Calculated properties

Compound  Symmetry  Functional  Result
MgMnO$_{10}$Si$_{4}$  P4/ncc  r²SCAN+U shifted to the HSE06 gap  index of refraction at 589 nm for light polarized perpendicular to the c-axis 1.61; refractive index for 589 nm light polarised parallel to the c-axis 1.60
MgO$_{8}$Pb$_{2}$Pu  Cmmm  r²SCAN shifted to the HSE06 gap  n$_{a}$(589 nm) 2.22; index of refraction along b at a wavelength of 589 nm 2.20; refractive index for 589 nm light polarised parallel to the c-axis 2.43
Po$_{2}$RbY  R$\bar{3}$m  r²SCAN shifted to the HSE06 gap+SOC  index of refraction at 589 nm for light polarized perpendicular to the c-axis 3.83; refractive index for 589 nm light polarised parallel to the c-axis 3.17
AgF$_{5}$Ti  Immm  r²SCAN shifted to the HSE06 gap  n$_{a}$(589 nm) 1.58; index of refraction along b at a wavelength of 589 nm 1.78; refractive index for 589 nm light polarised parallel to the c-axis 1.71